Simulation summary

DFT-PBEsol run on In2TeS (P21/m) finished: hole eff. mass (directional harmonic avg.) = 0.275 mₑ, E − E(Fmmm ordering) = -13.02 meV/atom
optB86b-vdW run on CdInAlO4 (Imma, No. 74), under biaxial strain of +4.5% in the (001) plane finished: hole eff. mass (directional harmonic avg.) = 1.474 mₑ
DFT-PBE run on Hf2Zr3O10 (I4/mmm, No. 139) (remark: doubtful) finished: hole eff. mass (directional harmonic avg.) = 0.729 mₑ
r2SCAN+rVV10 run on Li12Ga4SO11 (Amm2, No. 38) (remark: doubtful) finished: hole eff. mass (directional harmonic avg.) = 2.000 mₑ
DFT-r2SCAN run on SrCaSn2O6 (Fm-3m, No. 225) (remark: doubtful) finished: hole eff. mass (directional harmonic avg.) = 1.026 mₑ
DFT-PBEsol run on SnGe6SeTe6 (Cm, No. 8), +1.5% uniaxial strain parallel to [100] finished: hole eff. mass (directional harmonic avg.) = 0.224 mₑ
RPBE run on cubic GeTiO3 (remark: doubtful) finished: hole eff. mass (directional harmonic avg.) = 1.488 mₑ
DFT-PBEsol run on MgZnGe2O6 (R3, No. 146), -2.4% uniaxial strain parallel to [11-20] (remark: doubtful) finished: hole eff. mass (directional harmonic avg.) = 2.153 mₑ
DFT-PBEsol run on CaBPF10 (P-62m) (remark: doubtful) finished: hole eff. mass (directional harmonic avg.) = 3.728 mₑ
DFT-PBE run on Sr2HfSnO6 (P4/mcc, No. 124) (remark: doubtful) finished: hole eff. mass (directional harmonic avg.) = 2.258 mₑ
DFT-PBE run on GaAl3O6 (Cm, No. 8) finished: hole eff. mass (directional harmonic avg.) = 4.327 mₑ
DFT (LDA) run on AlB5P6 (P-6m2, No. 187) finished: hole eff. mass (directional harmonic avg.) = 0.361 mₑ
DFT-PBEsol run on YScAl2N4 (P4/mmm, No. 123) finished: hole eff. mass (directional harmonic avg.) = 0.266 mₑ
DFT-PBEsol run on CoSbS (cobalt antimony sulfide) (P213, No. 198), under biaxial strain of -1.6% in the (001) plane (remark: doubtful) finished: hole eff. mass (directional harmonic avg.) = 0.456 mₑ
DFT-PBE run on Cs2PbSnCl6 (P4/mmm, No. 123) finished: hole eff. mass (directional harmonic avg.) = 0.159 mₑ, arithmetic mean of the Voigt and Reuss shear moduli = 9.91 GPa, VRH-averaged elastic modulus E = 25.82 GPa, elastic stiffness coefficient c11 = 49.50 GPa, elastic stiffness coefficient c12 = 8.11 GPa
GLLB-SC run on B2Te3 (R-3c, No. 167) finished: hole eff. mass (directional harmonic avg.) = 0.351 mₑ
DFT-PBE run on TlO4Cl (F-43m), +2.25% biaxial strain in the (110) plane (remark: doubtful) finished: hole eff. mass (directional harmonic avg.) = 3.412 mₑ
DFT-PBEsol run on Cs3Bi2Br9 (cesium bismuth bromide) (P-3m1, No. 164), +1.5% uniaxial strain parallel to [1-100] finished: hole eff. mass (directional harmonic avg.) = 1.165 mₑ, energy relative to the unstrained structure = 0.359 meV/atom, uniaxial stress σ (positive in tension) = 0.199 GPa
DFT-PBEsol run on cubic PbHfO3 (Pm-3m) (remark: doubtful) finished: hole eff. mass (directional harmonic avg.) = 0.468 mₑ
DFT-PBEsol run on Os4GeSi3 (R3, No. 146), under biaxial strain of -3% in the (11-20) plane (remark: doubtful: the gap is so narrow that the bands may be inverted) finished: hole eff. mass (directional harmonic avg.) = 1.110 mₑ
DFT-PBEsol run on Ba2SnTiO6 (Fm-3m, No. 225) (remark: doubtful) finished: hole eff. mass (directional harmonic avg.) = 1.049 mₑ
DFT-PBE run on rutile hafnium oxide finished: hole eff. mass (directional harmonic avg.) = 2.053 mₑ
GLLB-SC run on CO2 (P3221) (remark: doubtful) finished: hole eff. mass (directional harmonic avg.) = 1.869 mₑ
PBE+U run on Mg2TiGeO6 (R3, No. 146), under biaxial strain of -0.8% in the (10-10) plane (remark: doubtful) finished: hole eff. mass (directional harmonic avg.) = 1.764 mₑ